F-43m AlAs containing 6.8×10²⁰ cm⁻³ of S_As defects (3.12% of As sites) (neutral dopants arranged periodically, fixed undoped r2SCAN cell, without spin-orbit interaction) was studied in HSE06 on r²SCAN geometries (remark: not checked against measurements), where its rms electron–impurity matrix element times supercell volume at momentum transfer 1.11 Å⁻¹, 0.00 eV from the band edge equals 54 eV Å³.
An O atom (bonded to 2 In and 1 Ga; 3.48 Å from the defect) at an O vacancy (charge 0; the missing O was bonded to 2 In and 1 Ga; nearest metals Ga at 1.5 Å, In at 1.7 Å, In at 2.5 Å, Ga at 2.8 Å and Zn at 3.1 Å) in amorphous In-Ga-Zn oxide (In:Ga:Zn = 2:3:1) was studied in r²SCAN (remark: not checked against measurements; a learned potential made the glass; with the core hole its sign may differ), where its O 1s XPS binding energy shift (initial-state approximation) referenced to the mean of all O sites in the defect-free film equals -0.62 eV and its initial-state chemical shift of the O 1s XPS binding energy from the same atom's defect-free value equals -0.37 eV.
Within r²SCAN on HSE06 geometries, an Y dopant on a Hf site adjacent to an In dopant on a Hf site in monoclinic HfO$_2$ (charge -1, spin 1/2, about C1 symmetry, nucleus: In with 7 O at 2.08 to 2.50 Å, part of the defect, 2.5 Å from the atom with the most spin) (remark: this charge is never the stable one; the isotropic part lacks core polarization) is found to have a ¹¹⁵In isotropic hyperfine constant of -113 MHz and a ¹¹⁵In dipolar hyperfine coupling T (A∥ = A$_{iso}$ + 2T) of 1.73 MHz.
An Ir dopant on an In site in In$_3$AlAs$_4$ (space group No. 215) (atomically ordered alloy) was studied in r²SCAN+rVV10 (remark: this charge state isn't settled), where its net atomic charge of Ir from Bader analysis, defect charge state 0 equals -0.19 e and its net atomic charge of Ir from Bader analysis, defect charge state -1 equals -0.27 e.